Computed values

Calculations on Na2PbGeTe3Se [Cm, No. 8] with PET-MAD-S 1.6 (machine-learned potential) yield a volume of 30.3 Å³/atom.